1. europium disilicide (EuSi2) (space group P6/mmm): r²SCAN ΔE_f -0.53 eV/atom
2. ThNi2B2 (space group C2/c), treated as non-magnetic: r²SCAN bulk modulus B_0 181 GPa
3. potassium hexafluorobromate (KBrF6) (space group Fm-3m): PBE0 computed direct band gap 6.23 eV, theoretical density 2.07 g cm⁻³, formation energy with respect to competing phases -22 meV per atom
4. CsTl2VO4 (space group P21/m): r2SCAN+rVV10 theoretical density 6.60 g cm⁻³, E_coh 4.66 eV/atom
5. europium carbodiimide (EuCN2) (space group Pnma): r2SCAN+rVV10 max. atomic moment 6.73 μB, magnetization 1.30 T, energy advantage of parallel spin alignment over the best alternative arrangement 5 meV per magnetic atom
6. Fe2VO5 (space group C2/c): PBE+U computed direct band gap 1.25 eV
7. Ba2PdTe (space group R-3m): HSE computed direct band gap 1.10 eV
8. Ti2W4Ni3B6 (space group Immm): r²SCAN bulk modulus B_0 306 GPa
9. RbGa3S5 (space group P21): r²SCAN volume per atom 24.2 Å³ per atom
10. SrCu (space group P6/mmm): r²SCAN ΔE_f -0.04 eV/atom
11. TlLuMg3S5 (space group Pmm2): r2SCAN+rVV10 volume per atom 20.3 Å³ per atom
12. ScRhO3 (space group R3c): vdW-DF-cx computed direct band gap 1.32 eV
13. calcium cyanamide (CaCN2) (space group R-3m): GGA-PBE ΔE_f -0.88 eV/atom [expt.: formation enthalpy = -83.8 kcal/mol, or -0.908 eV/atom (298 K)]
14. TcClF3 (space group P-4c2): r²SCAN ΔE_f -2.00 eV/atom
15. silver tetrafluoroaurate (AgAuF4) (space group C2/m): HSE computed direct band gap 2.43 eV
16. CsGdTe4 (space group P4/nbm): r²SCAN magnetic moment per atom 0.00 μ_B/atom